Computed values

| compound | space group | system | method | remark | result |
|---|---|---|---|---|---|
| BiSnCuAu | P3m1, no. 156 | - | GGA-PBEsol | - | E_form -0.07 eV per atom |
| Cs2TeCl4Br2 | I4/mmm, no. 139 | V_Cl^0 defect, 36-atom cell, from the pure elements | MS-B86bl | doubtful: it includes the strain energy of another functional's geometry | formation energy 1.59 eV |